At the MS1 level, MgPbSe2(100) surface (C2/m, monoclinic) (film 4.0 angstroms in thickness) shows an electron affinity (EA) of 2.49 eV. According to DFT (LDA), the (11-20) surface of MgHgS2 (R-3m) (7.9 Å film) has an electron affinity (EA) of 4.28 eV. According to DFT (LDA), a two-dimensional (2D) nanosheet of ordered InSe0.75S0.25 (Pm, monoclinic) (2-layer slab) (remark: doubtful) has an electron affinity (EA) of 4.99 eV. At the AM05 level, Y4N2Te3(010) surface (C2/m, monoclinic) (film 8.1 angstroms in thickness) shows an electron affinity (EA) of 2.78 eV. According to HISS, a two-dimensional (2D) nanosheet of HgSe (Pnma, orthorhombic) (1 ML) has an electron affinity (EA) of 3.78 eV. At the vdW-DF-cx level, ordered Rb0.5K2.5P(11-20) surface (P3m1, trigonal) (film 11.3 angstroms in thickness) shows an electron affinity (EA) of 1.16 eV. At the DFT (PBEsol) level, BiVO4(100) surface (C2, monoclinic) (film 9.5 angstroms in thickness) shows an electron affinity (EA) of 4.92 eV. At the HISS level, TlFeBr4(001) surface (Pnna, orthorhombic) (film 5.1 angstroms in thickness) (remark: not the ground state) shows an electron affinity (EA) of 4.51 eV. At the DFT (r2SCAN) level, Mg3WO6(001) surface (P2_1/c, monoclinic) (film 11.3 angstroms in thickness) shows an electron affinity (EA) of 2.61 eV. According to DFT (r2SCAN), a (11-20) film of BaCdOS (about 8 Å thick (on the ordered crystal's own axes), with Pb for the outermost Ba) has an electron affinity (EA) of 2.86 eV. At the r²SCAN+rVV10 level, Pb substituting for Bi in a sheet of NiBi2F8 (1 in 6) (remark: not the ground state) shows an electron affinity (EA) of 7.40 eV. At the HISS level, In4NP3(11-20) surface (P3m1, trigonal) (film 10.0 angstroms in thickness) shows an electron affinity (EA) of 4.25 eV. According to HSE06+D3(BJ), a sheet of ZrSn4S2Se8 (Cm) (2 layers) has an electron affinity (EA) of 5.51 eV. At the hybrid DFT (HSE06) level, the (010) surface of BaSrCrO4 (P21/m) (11.5 Å film) shows an electron affinity (EA) of 1.71 eV. According to hybrid DFT (HSE06), Pb3CdSnTe5(010) surface (Cm, monoclinic) (film 9.0 angstroms in thickness) has an electron affinity (EA) of 3.71 eV. According to r²SCAN+D3(BJ), the (001) surface of CsTl2NbTe4 (I-42m) (4.5 Å film) has an electron affinity (EA) of 3.41 eV. At the PBEsol+D3 level, Ag2CdGeSeTe3(010) surface (Cm, monoclinic) (film 13.3 angstroms in thickness) shows an electron affinity (EA) of 4.57 eV. According to hybrid DFT (HSE06), MgGeN2(110) surface (I-42d, tetragonal) (film 5.0 angstroms in thickness) has an electron affinity (EA) of 3.14 eV. At the DFT (PBEsol) level, the (10-10) surface of K2Mg2Si2O7 (P-31m) (8.8 Å film) shows an electron affinity (EA) of 0.87 eV. According to WC, a two-dimensional (2D) nanosheet of VPt3S2Se6 has an electron affinity (EA) of 4.94 eV. At the DFT (LDA) level, a (110) slab of PbSbO2I (roughly 11 angstroms thick, using the ordered phase's crystallographic axes) shows an electron affinity (EA) of 3.84 eV. According to DFT (PBEsol), SrAl2TiO6(010) surface (C2/c, monoclinic) (film 11.0 angstroms in thickness) has an electron affinity (EA) of 3.98 eV. At the DFT (r2SCAN) level, a (101) slab of Ra2TeH2 (~8 Å thick, indexed on the ordered crystal's axes, outermost H replaced by Cl) shows an electron affinity (EA) of 0.90 eV. At the DFT (PBEsol) level, the (010) surface of Cu2HgGeSTe3 (Cm) (8.5 Å film) shows an electron affinity (EA) of 4.08 eV.